Simulation summary

Calculations on a (010) slab of Pt₂GeSi (#11) (5.5 Å film) with optB88-vdW yield a density of states within about 0.2 eV of the Fermi level of 0.470 states/eV per atom.
In experiments on MgSiO3 (enstatite, Pbca), the band gap is 8.8 eV (300 K, normal-incidence specular reflectance). Calculations on magnesium metasilicate (MgSiO₃) (#161) with PBE0 yield a calculated widest gap near the Fermi level of 8.276 eV and a calculated gap between filled and empty levels of 8.276 eV.